DFT-r2SCAN predicts that Ti2Fe2Zn (space group Immm) has an average volume per atom of 14.3 Å3/atom.
DFT-r2SCAN gives Pd8Au2Sn (space group C2/m) an unscreened intraband plasma energy of 4.16 eV, an unscreened plasma energy (minimum over polarisation directions) of 3.85 eV, a LSPR quality factor −ε′/ε″ (λ = 633 nm) of 0.49, a solar absorptance of an opaque sample of 33 %, a VLT (10 nm film) of 25 % and a width of the energy range where the principal components of Re ε differ in sign of 0.00 eV.
DFT-r2SCAN gives YZnGa2 (space group Cmcm) an unscreened intraband plasma energy of 4.49 eV, an unscreened plasma energy (minimum over polarisation directions) of 4.20 eV, a lowest plasmon energy of 14.06 eV, a solar absorptance of an opaque sample of 40 %, a VLT (10 nm film) of 16 % and a width of the energy range where the principal components of Re ε differ in sign of 0.00 eV.
DFT-HSE06 gives CdGeN2 (space group I-42d) a calculated smallest direct band-gap energy Eg,dir of 2.02 eV and a bandgap calculated with spin–orbit coupling (SOC) of 2.02 eV.
DFT-r2SCAN gives VRhP (space group Pnma) a calculated Eg of 0.18 eV.
r2SCAN+rVV10 shifted to the HSE06 gap gives RbCeAuSe3 (space group Cmcm) a refractive index extrapolated to infinite wavelength of 2.73, an optical dielectric constant of 7.47, a refractive index n (λ = 589 nm) of 3.47, a Δn (long-wavelength limit) of 0.465, an optical birefringence at 589 nm of 1.352 and a photon energy at which the direct absorption coefficient reaches 1 μm⁻¹ of 1.79 eV.
r2SCAN+U+rVV10 gives MoSeCl3 (space group C2/c) a number of electrons in occupied 4d states per Mo atom of 4.7, a number of electrons in occupied 4p states per Se atom of 3.9, a mean energy of the filled selenium 4p states measured from the valence band edge of -2.97 eV, a number of electrons in occupied 3p states per Cl atom of 5.4 and a mean energy of the filled chlorine 3p states measured from the valence band edge of -2.48 eV.
DFT-r2SCAN gives Sc4Bi2AsP (space group P2/m) a modulus of rigidity (G) of 44.2 GPa, a Young's modulus E of 112 GPa, a ν of 0.26, a calculated density of 6.33 g/cm3, a K of 78.9 GPa and an elastic anisotropy (universal index) of 0.64.